Calculated properties

hydroxylated ZnO(10$\bar{1}$0) surface of wurtzite with 3.0 terminal OH, 3.0 bridging OH and 3.0 H$_{2}$O molecules per nm², surface Zn atom (bonded to 4 O, and to 2 O of the adsorbate; 1.2 Å below the adsorbate-free surface's top heavy atom) beside reacted acetylacetone (enol) (split into C5H7O2 (on Zn) and H (on O)), surface coverage 0.75 nm⁻² by PBEsol ΔSCF on r2SCAN+rVV10 geometries (remark: its calibration, in a metal, may not carry over; other products may be lower) => core-level Zn 2p3/2 binding energy (from the vacuum level of the adsorbate-free surface, calibrated to one measured line) 1025.59 eV
zinc-blende ZnS(110) at 1 ML H$_{2}$S (one per top Zn), a third of it split into SH and H, surface Zn atom (bonded to 3 S, and to S of the adsorbate; 2.1 Å below the adsorbate-free surface's top heavy atom) beside reacted EtSH (bonded to the surface, from which H2S came loose), surface coverage 0.82 nm⁻² by PBEsol ΔSCF on r2SCAN+rVV10 geometries (remark: its lab check passed, but had no case like this; the surface is metastable, as it has a lower form; its calibration, in a metal, may not carry over; other products may be lower) => core-level Zn 2p3/2 binding energy (from the vacuum level of the adsorbate-free surface, calibrated to one measured line) 1026.41 eV